1L-In2S3 (α-In2Se3 type), at +4% biaxial strain, in a form with sixfold metals and the middle anion moved along a lattice vector, on the polar form's lattice | DFT-LDA (remark: not checked against measurements) | relative energy (polar phase set to zero): 61.51 meV per 5-atom cell
single-layer In2Se3 (α-In2Se3 prototype), at -1% biaxial strain, in a form that is polar, but stacked as AbBaC, on the polar form's lattice | r2SCAN+rVV10 (remark: not checked against measurements) | relative energy (polar phase set to zero): 8.54 meV per 5-atom cell